Q: What does r2SCAN+rVV10 give for CsRb₂KCl₄ (I4/mmm, #139)?
A: The magnetic moment is 0.00 μ_B/atom.

Task: estimate the r2SCAN meta-GGA result for W₆CoP₂ (P-4m2, #115).
Answer: rigidity modulus 142 GPa and elastic modulus 366 GPa

Task: estimate the DFT (PBE) result for LaPtGe (P6₃/mmc, #194).
Answer: volumetric mass density 9.69 g/cm^3, energy relative to the most stable decomposition products 27 meV atom⁻¹, E_coh 5.57 eV per atom and DOS at the Fermi level 1.09 per eV per atom

Q: What does DFT (PBE) give for NiS₃ (P4/nmm, #129)?
A: The volumetric mass density is 2.07 g/cm^3, the energy relative to the most stable decomposition products is 147 meV atom⁻¹ and the E_coh is 3.56 eV per atom.

Task: estimate the r2SCAN meta-GGA result for Sr₁₃Cu₂S₅ (P3m1, #156) (no spin).
Answer: ΔHf -1.22 eV per atom

Task: estimate the r2SCAN meta-GGA result for Ba₂MnPb₂ (Ibam, #72).
Answer: V/N 38.7 A^3/atom

Q: What does r2SCAN+rVV10 give for CrSCl (Pmmn, #59) (remark: the magnetic order is undecided)?
A: The maximum magnetic moment on an individual atom is 2.76 μB, the spontaneous magnetization is 0.58 T and the E(lowest non-FM order) − E(FM) is 0.0 meV per magnetic atom.

Q: What does r2SCAN meta-GGA give for CsMgCuC₄ (I-4m2, #119)?
A: The V/N is 20.9 A^3/atom.